Formula & Functional & Electron barrier from the first layer into the second [eV] & Hole barrier from the first layer into the second [eV] & Calculated first layer's gap [eV] & Calculated second layer's gap [eV] \\
\hline
In$_x$Ga$_{1-x}$As (x = 0.375)–AlAs$_{1-x}$Sb$_x$ (x = 0.5) heterointerface, strained to InP (001) & HSE06 + SOC & 0.877 & 0.088 & 0.602 & 1.566 \\